Compound & Symmetry & System & Method & Remark & Result \\
\hline
Ta3WMo & C2/m & - & SevenNet-0 (machine-learned potential) & - & formation energy per atom -0.22 eV per atom \\
SrAgSbSe3 & P21/m & - & DFT-r2SCAN & - & electron effective mass m* 0.25 m_e \\
BaSrMgIn & F-43m & (110) surface, 5.8 Å film & DFT-r2SCAN & - & electron work function 2.57 eV \\
ZrAg3S4 & P-43m & neutral S vacancy, 32-atom cell & DFT-r2SCAN & - & average DOS within approximately ±0.4 eV of the Fermi level 0.517 states/eV per atom \\
Ti3Ga2N & P4132, No. 213 & (001) face, film 6.8 angstroms in thickness & DFT-r2SCAN & - & average DOS within approximately ±0.2 eV of the Fermi level 0.659 states/eV per atom \\
Hf5BN4 & I4/m & - & SCAN+rVV10 & doubtful: it includes the strain energy of another functional's geometry & formation energy per atom -1.81 eV per atom \\
CsRbTlSb & Imm2 & - & PET-OMat-S+D3(BJ) (machine-learned potential) & doubtful: it relaxed to a cell whose proportions differ from the given one's by over 8% & atomic volume 41.7 Å^3/atom \\
Fe5Ni7 & Cmmm, No. 65 & - & DFT-r2SCAN & - & average DOS within approximately ±0.4 eV of the Fermi level 0.825 states/eV per atom; spin polarisation near the Fermi level -65.28 %; maximum local spin moment 3.054 μB \\